Calculations on the reaction HCl(g) → HCl(surface, split or whole) on Si(110), each top Si atom capped by one H, after adsorption of 3.2 HCl nm⁻² (1.25 nm² cell) with HSE06//r2SCAN+rVV10 (remark: r2SCAN+rVV10 missed its lab check on metals; a rebuilt layer, which a real surface needn't reach) yield a mean ΔE_rxn from zero up to this coverage of -0.42 eV and a mean energy of reaction for raising the coverage from 2.4 per nm² to this value of -0.11 eV.
Calculations on the reaction HBr(g) → Br(surface) + 1/2 H2(g) on Br/Al(111) with 7.3 Br atoms nm⁻² adsorbed on the originally clean surface (0.83 nm² cell) with r2SCAN+rVV10 (remark: this method missed its lab check; a rebuilt layer, which a real surface needn't reach) yield a mean ΔE_rxn from zero up to this coverage of -1.38 eV.
With RPBE//r2SCAN+rVV10, we obtain for the reaction 1/2 Cl2(g) → Cl(surface) on initially bare Ni(111), after adsorbing 6.4 Cl per nm² (0.62 nm² cell) (remark: r2SCAN+rVV10 missed its lab check; its electronic state is in doubt) a mean ΔE_rxn from zero up to this coverage of -1.67 eV and a mean energy of reaction for raising the coverage from 4.8 per nm² to this value of -1.58 eV.
Calculations on the reaction O(surface) + F2(g) → 2 F(surface) + 1/2 O2(g) on rearranged form of fluorinated β-Ga2O3(010), with terminal F and bridging F, after replacing 2.2 O per nm² by 2 F each (1.37 nm² cell) with r2SCAN+rVV10 (remark: not checked against measurements; a rebuilt layer, which a real surface needn't reach) yield a mean ΔE_rxn from zero up to this coverage of -4.16 eV.
Calculations on the reaction H(surface) + 1/2 Br2(g) → Br(surface) + 1/2 H2(g) on Si₀.₅Ge₀.₅(100)-(2×1), with one H on each dimer atom, after replacing 6.5 H per nm² by Br (1.23 nm² cell) with RPBE//r2SCAN+rVV10 (remark: r2SCAN+rVV10 missed its lab check on metals; one random arrangement of the alloy) yield a mean ΔE_rxn from zero up to this coverage of -1.03 eV.
Calculations on the reaction 1/2 Cl2(g) → Cl(surface) on initially bare GaAs(110), after adsorbing 1.5 Cl per nm² (1.35 nm² cell) with RPBE//r2SCAN+rVV10 (remark: r2SCAN+rVV10 missed its lab check on metals) yield a mean ΔE_rxn from zero up to this coverage of -1.28 eV.
Calculations on the reaction 1/2 O2(g) → O(surface) on initially bare Ru(10-10), after adsorbing 2.2 O per nm² (0.92 nm² cell) with RPBE//r2SCAN+rVV10 (remark: r2SCAN+rVV10 missed its lab check; r2SCAN+rVV10's magnetism here may be an artefact) yield a mean ΔE_rxn from zero up to this coverage of -2.41 eV and a mean energy of reaction for raising the coverage from 1.1 per nm² to this value of -2.44 eV.
Calculations on the reaction 1/2 Cl2(g) → Cl(surface) on Cl/Cu(110) with 1.4 Cl atoms nm⁻² adsorbed on the originally clean surface (0.72 nm² cell) with r2SCAN+rVV10 (remark: this method missed its lab check) yield a mean ΔE_rxn from zero up to this coverage of -2.54 eV.
With r2SCAN+rVV10, we obtain for the reaction 1/2 Br2(g) → Br(surface) on initially bare RuAl(110), after adsorbing 1.0 Br per nm² (1.00 nm² cell) (remark: this method missed its lab check; r2SCAN+rVV10's magnetism here may be an artefact) a mean ΔE_rxn from zero up to this coverage of -2.35 eV.
With RPBE//r2SCAN+rVV10, we obtain for the reaction HI(g) → I(surface) + 1/2 H2(g) on initially bare Ir(111), after adsorbing 5.2 I per nm² (0.76 nm² cell) (remark: r2SCAN+rVV10 missed its lab check) a mean ΔE_rxn from zero up to this coverage of -1.11 eV.
With RPA@PBEsol//r2SCAN+rVV10, we obtain for the reaction HCl(g) → HCl(surface, split or whole) on hydroxylated wurtzite ZnO(0001), with 5.6 bridging OH per nm², after adsorbing 1.8 HCl per nm² (1.08 nm² cell) (remark: not checked against measurements; a rebuilt layer, which a real surface needn't reach; the polar slab has an unscreened field) a mean ΔE_rxn from zero up to this coverage of -2.17 eV.
Calculations on the reaction 1/2 O2(g) → O(surface) on 4H-SiC(0001), with one H on each top Si atom, after adsorbing 12.2 O per nm² (0.98 nm² cell) with rev-vdW-DF2//r2SCAN+rVV10 (remark: r2SCAN+rVV10 missed its lab check on metals; a rebuilt layer, which a real surface needn't reach; on the hexagonally stacked one of this polytype's two terraces) yield a mean ΔE_rxn from zero up to this coverage of -4.23 eV and a mean energy of reaction for raising the coverage from 6.1 per nm² to this value of -4.81 eV.
With HSE06//r2SCAN+rVV10, we obtain for the reaction OH(surface) + 1/2 Cl2(g) → Cl(surface) + 1/2 O2(g) + 1/2 H2(g) on hydroxylated monoclinic HfO2(001), with 7.6 bridging OH per nm², after replacing 5.7 OH per nm² by Cl (1.05 nm² cell) (remark: not checked against measurements) a mean ΔE_rxn from zero up to this coverage of 1.71 eV.
Calculations on the reaction H(g) → H(surface) on AlN(101̄0) surface carrying 13.0 adsorbed hydrogen atoms per nm², with no adsorbates beforehand (0.93 nm² cell) with HSE06//r2SCAN+rVV10 (remark: not checked against measurements) yield a mean ΔE_rxn from zero up to this coverage of -3.11 eV.
With RPBE//r2SCAN+rVV10, we obtain for the reaction HCl(g) → HCl(surface, split or whole) on HCl-adsorbed anatase TiO₂(101) (7.8 HCl/nm², initially bare) (1.16 nm² cell) (remark: not checked against measurements) a mean ΔE_rxn from zero up to this coverage of -0.30 eV and a mean energy of reaction for raising the coverage from 5.2 per nm² to this value of 0.08 eV.
With rev-vdW-DF2//r2SCAN+rVV10, we obtain for the reaction HCl(g) → Cl(surface) + 1/2 H2(g) on Cl/Ag(100) with 3.0 Cl atoms nm⁻² adsorbed on the originally clean surface (1.33 nm² cell) (remark: r2SCAN+rVV10 missed its lab check) a mean ΔE_rxn from zero up to this coverage of -0.94 eV.
With rev-vdW-DF2//r2SCAN+rVV10, we obtain for the reaction NH2(surface) + HF(g) → F(surface) + NH3(g) on structurally rearranged NH₂- and NH-functionalized amorphous Si₃N₄ with fluorine in place of 0.9 NH₂ groups per square nanometer (1.16 nm² cell) (remark: not checked against measurements; its edge-sharing tetrahedra may be unusually reactive; one patch of a glass that a learned potential made) a mean ΔE_rxn from zero up to this coverage of -1.02 eV.
With RPBE//r2SCAN+rVV10, we obtain for the reaction S(surface) + 1/2 F2(g) → F(surface) + 1/2 S2(g) on single-layer MoS₂ after substitution of 11.5 S/nm² by F (1.40 nm² cell) (remark: not checked against measurements) a mean ΔE_rxn from zero up to this coverage of -0.57 eV.
Calculations on the reaction 1/2 O2(g) → O(surface) on O/Rh(100) with 27.9 O atoms nm⁻² adsorbed on the originally clean surface (1.15 nm² cell) with rev-vdW-DF2//r2SCAN+rVV10 (remark: r2SCAN+rVV10 missed its lab check; a rebuilt layer, which a real surface needn't reach) yield a mean ΔE_rxn from zero up to this coverage of -1.43 eV and a mean energy of reaction for raising the coverage from 20.9 per nm² to this value of -1.44 eV.
Calculations on the reaction O(surface) + 2 HCl(g) → 2 Cl(surface) + H2O(g) on initially bare α-quartz SiO2(0001), closed by siloxane bridges, after replacing 3.5 O per nm² by 2 Cl each (1.44 nm² cell) with (RPA+rSE)@PBEsol//r2SCAN+rVV10 (remark: not checked against measurements; a rebuilt layer, which a real surface needn't reach) yield a mean ΔE_rxn from zero up to this coverage of 0.22 eV.
Calculations on the reaction O(surface) + 2 HCl(g) → 2 Cl(surface) + H2O(g) on surface obtained from bare a-Al₂O₃ by exchanging 7.2 O per nm² for 2 Cl apiece (1.11 nm² cell) with RPA@PBEsol//r2SCAN+rVV10 (remark: not checked against measurements; a rebuilt layer, which a real surface needn't reach; one patch of a glass that a learned potential made) yield a mean ΔE_rxn from zero up to this coverage of -0.45 eV.
Calculations on the reaction HCl(g) → HCl(surface, split or whole) on hydroxylated monoclinic ZrO2(-111), with 4.5 bridging OH per nm², after adsorbing 6.0 HCl per nm² (1.33 nm² cell) with rev-vdW-DF2//r2SCAN+rVV10 (remark: not checked against measurements; a rebuilt layer, which a real surface needn't reach) yield a mean ΔE_rxn from zero up to this coverage of -1.17 eV and a mean energy of reaction for raising the coverage from 4.5 per nm² to this value of -0.44 eV.
Calculations on the reaction Cl(g) → Cl(surface) on Cl/W(110) with 1.2 Cl atoms nm⁻² adsorbed on the originally clean surface (0.85 nm² cell) with rev-vdW-DF2//r2SCAN+rVV10 (remark: r2SCAN+rVV10 missed its lab check) yield a mean ΔE_rxn from zero up to this coverage of -4.24 eV.
Calculations on the reaction O(surface) + F2(g) → 2 F(surface) + 1/2 O2(g) on initially bare bixbyite In2O3(111), after replacing 3.4 O per nm² by 2 F each (1.78 nm² cell) with r2SCAN+rVV10 (remark: not checked against measurements; a rebuilt layer, which a real surface needn't reach) yield a mean ΔE_rxn from zero up to this coverage of -5.03 eV.